crystal	symmetry	system	method	remark	result	lab value
Zr2Ti3Ir	#166	-	r2SCAN+SOC	-	density of states within about 0.2 eV of the Fermi energy 1.086 states/eV per atom	-
Mg3NSb	Pm-3m	-	AFQMC	-	E_coh per atom 3.261 eV atom⁻¹	-
high-pressure orthorhombic iron tetraphosphide	-	-	HSE06	-	minimum optical phonon frequency ω_min at the Γ point (imaginary modes negative) 177.1 1/cm	-
Ba2SrHf3O9	#164	-	HSE06	-	computed direct band gap 5.446 eV	-
Pb2NH	#164	-	r²SCAN	-	density of states within about 0.2 eV of the Fermi energy 0.211 states/eV per atom; Fermi velocity averaged over the Fermi surface 6.076 10⁵ m/s	-
SrAl2As2	P63/mmc	-	r²SCAN	-	harmonic mean of the directional hole effective masses 0.186 mₑ	-
Au4CuIn	#12	-	optB86b-vdW	doubtful: it includes the strain energy of another functional's geometry	E_form -0.07 eV atom⁻¹	-
TaGeP	#129	-	PBEsol	-	bulk modulus K 175 GPa	-
CdSc3O	Pm-3m	-	HSE06	-	computed electronic band gap 0.00 eV	-
LaAlTe2	#6	-2.4% uniaxial strain along [001]	PET-OMat-S (machine-learned potential)	without LO-TO splitting	highest Γ-point phonon frequency 276 1/cm	-
SrCuSeF	#129	+2% uniaxial strain along [110]	r²SCAN	without LO-TO splitting	highest Γ-point phonon frequency 309 1/cm	-
HfZrS4	#12	-1.5% uniaxial strain along [010]	r2SCAN+D3(BJ)	-	longest S bond length in the first coordination shell 2.567 Å; average transverse strain 0.307 %	-
Mg2Pb3S5	#166	+1% uniaxial strain along [1-100]	r²SCAN	-	average transverse strain -0.297 %	-
BaMg6Al2	#123	-	revTPSS	doubtful	density of states within about 0.2 eV of the Fermi energy 0.464 states/eV per atom	-
In5N2PAs2	R3m	-	HSE06	-	E_form 0.05 eV atom⁻¹	-
YSeF (yttrium fluoroselenide)	#62	-	HSE06+BSE	-	BSE refractive index at 589 nm 2.478	-
Zr3Ti3Zn2Si	#189	-	PBEsol+DMFT	-	largest paramagnetic-state d-shell local moment at long times 0.289 Bohr magnetons; maximum instantaneous local moment of a d shell 1.675 Bohr magnetons; quasiparticle mass enhancement 1.141	-
hexagonal lanthana	-	-	HSE06	-	computed electronic band gap 5.27 eV	band gap = 6.0 eV
GaPSiS	#156	-	r2SCAN+rVV10	-	harmonic mean of the directional hole effective masses 0.440 mₑ	-
N2S3O	Cc	-	rVV10	without LO-TO splitting	highest Γ-point phonon frequency 1021 1/cm	-
LiCa2BiO	#123	-	MACE-MPA-0 (machine-learned potential)	-	G_VRH 39.82 GPa; isotropic Young's modulus in the Voigt–Reuss–Hill (VRH) scheme 94.57 GPa; C11 95.84 GPa; C12 30.31 GPa; C13 31.40 GPa; C33 77.80 GPa	-
NbVRe2	#225	-	MACE-MPA-0 (machine-learned potential)	-	atomic volume 15.3 A^3/atom	-
SnGe3C2	Cm	-	SevenNet-0 (machine-learned potential)	doubtful: it relaxed to a cell whose proportions differ from the given one's by over 8%	minimum optical phonon frequency ω_min at the Γ point (imaginary modes negative) 46.57 1/cm	-
B2 NiMn	-	-	HSE12	-	computed electronic band gap 0.00 eV	NiMn (L1_0, P4/mmm): band gap = 0 eV (a metal, no gap)